First-principles data

Si(110), with one H on each top Si atom, etch step (*Si)(*SiH)2SiH + HBr(g) → (*Si)(*SiH)2SiBr + H2(g) (HBr replacing H), 1.25 nm² cell
functional: HSE06-D3(BJ)//r²SCAN+rVV10
remark: its k-points omit Γ, so the gap may be too wide
lowest unoccupied level of the slab (after the step, with any gaseous product gone, relative to vacuum): -3.20 eV

α-cristobalite SiO$_{2}$(101) surface with 4.9 single silanol groups/nm², reaction O-SiHCl2* + NH2 → O-SiCl2* + NH3 (hydrogen abstraction by a radical; following O-H* + SiHCl3 → O-SiHCl2* + HCl; the grafted Si is bonded to one O of the surface), lateral cell size 1.63 nm²
functional: HSE06-D3(BJ)//r²SCAN+rVV10
lowest unoccupied level of the slab (after the step, with any gaseous product gone, relative to vacuum): -3.69 eV

hydrogen-terminated germanium (111) with one Ge-H bond per top-layer atom, etch step (*Ge)3GeH + H2O(g) + H2O(g) → (*Ge)3Ge(OH) + H2(g) + H2O(g) (H2O replacing H, with a second H2O as the proton's relay), 1.25 nm² slab model
functional: r²SCAN+rVV10
remark: its k-points omit Γ, so the gap may be too wide
lowest unoccupied level of the slab (after the step, with any gaseous product gone, relative to vacuum): -3.27 eV